ordered Cd0.2Zn0.8S (R3m, #160), +2.25% axial strain in the [0001] direction
functional: PBEsol
electron effective mass: 0.16 m_0

Bi2FeAlO6 (R3, #146), (0001)-plane biaxial strain: +1.5%
functional: LDA
remark: doubtful
electron effective mass: 3.90 m_0

tetragonal WO3 (P4/ncc, #130), (001)-plane biaxial strain: +1.2%
functional: WC
electron effective mass: 0.24 m_0
experiment: unstrained WO3 (P21/c): electron mass = 0.9 m_e (298 K, approximate value)

LuGa2AlO6 (R3, #146), in the unit cell of ScGa2AlO6
functional: PBE
electron effective mass: 0.32 m_0

Zn5SeTe4 (Imm2)
functional: PBEsol
electron effective mass: 0.08 m_0

CsCl-type CsBr (Pm-3m), at 2 GPa
functional: PBEsol+D3
electron effective mass: 0.48 m_0

ordered Sn0.25Si0.75O2 (P2/m, #10), +1.5% axial strain in the [001] direction
functional: PBEsol
electron effective mass: 0.41 m_0

scheelite SrWO4 (I4_1/a, #88), (001)-plane biaxial strain: -4.5%
functional: PBEsol
remark: doubtful
electron effective mass: 3.27 m_0

alpha-MgSO4, -0.75% axial strain in the [010] direction
functional: SCAN
electron effective mass: 0.49 m_0

YIn2N3 (P-3m1, #164)
functional: rSCAN
electron effective mass: 0.15 m_0

CdSn3O4 (P4mm, #99)
functional: LDA
electron effective mass: 0.93 m_0

ordered W0.5Mo0.5Te2 (Pmmn, #59), +1.5% axial strain in the [001] direction
functional: PBE
remark: doubtful
electron effective mass: 0.63 m_0

SnGe2SiO8 (Cmm2, #35), (001)-plane biaxial strain: -2%
functional: vdW-DF-cx
electron effective mass: 0.23 m_0

BiAlO3 (I4/mcm, #140)
functional: mBJ
electron effective mass: 0.28 m_0

Li2TaNbO6 (R-3, #148)
functional: PBEsol
electron effective mass: 0.61 m_0

ZrPtGe (F-43m, #216)
functional: PBEsol
electron effective mass: 1.11 m_0